First-principles data

ordered SrMg2Sn0.5Ge1.5 in P-4m2, tetragonal by DFT (r2SCAN) -> bare intraband plasma frequency ħω_p 4.34 eV, lowest of the three principal unscreened plasma energies 0.66 eV, first (lowest) plasmon energy 12.42 eV, αs (opaque sample) 49 %, T_lum (film thickness 10 nm) 26 %, width of the energy range where the principal components of Re ε differ in sign 1.06 eV